| compound | space group | case | method | remark | result |
|---|---|---|---|---|---|
| BaSn2Te3 | P-3m1 | (10-10) face, 15.9-Å-thick slab | HSE | doubtful: it includes the strain energy of another functional's geometry | γ_surf 0.3 J/m^2 |
| Sc2ZrAl5 | I4/mmm | - | SevenNet-0 (machine-learned potential) | - | compression modulus 92 GPa |
| CaPd3Au2 | P6/mmm | Cd substituting for Ca, 1 in 6 | HSE | doubtful | substitution energy 2.4 eV |
| As2Te5 | C2/m | neutral As vacancy, 35-atom simulation cell, As-rich chemical potentials | MACE-MPA-0 (machine-learned potential) | doubtful: it includes the strain energy of another functional's geometry | formation energy 0.3 eV |
| Ta3Pd7Au2 | I4/mmm | neutral Au-on-Pd antisite defect (next to 2 Au, 6 Pd and 4 Ta), cell size N_atoms = 24 | BEEF-vdW | - | density of electronic states g(E) within roughly 0.4 eV on either side of the Fermi level 0.550 states/eV per atom |
| Co2AlSi2 | P-3m1 | vanadium replacing Al, substituted fraction x = 1/6 | HSEsol | - | density of electronic states g(E) within roughly 0.4 eV on either side of the Fermi level 0.179 states/eV per atom |
| TaNb2C2 | R-3m | - | r²SCAN+SOC | - | E_form -0.7 eV atom⁻¹ |
| Mg6MnFeO8 | P4/mmm | S replacing O (next to 6 Mg), substituted fraction x = 1/16 | r²SCAN | - | lattice constant a 4.319 angstrom; c lattice constant 8.703 angstrom; ⟨d⟩ from the doped site to its 6 NNs 2.316 angstrom; relative change in mean atomic volume 5.490 % |
| US2O9 | P-1 | - | GGA-PBEsol | - | E_form -1.9 eV atom⁻¹ |
| Y3Pt2AgIn3 | P-62m | - | GGA-PBEsol | - | E_form -0.9 eV atom⁻¹ |
| NbVSb4 | Cm | W replacing Nb, substituted fraction x = 1/6 | HSE | - | density of electronic states g(E) within roughly 0.4 eV on either side of the Fermi level 0.223 states/eV per atom |
| Hf2PdAu3 | P4mm | (110) face, 7.4-Å-thick slab | HISS | - | vacuum work function 4.6 eV |